Computed values

r²SCAN with HSE06 band edges run on Li7TaO6 in R3, interstitial Li (remark: further charges may be stable) finished: (+1/0) thermodynamic transition level above the valence band edge = 4.68 eV, donor ionization energy (+1/0) = 1.42 eV
r²SCAN+rVV10 with HSE06 band edges run on monoclinic AgCdAlTe3 in Cm, No. 8, Li incorporated on the Cd sublattice, at the allowed chemical potentials that minimize its formation energy (remark: further charges may be stable) finished: formation energy in the -1 charge state with the Fermi level at the valence band maximum = 0.54 eV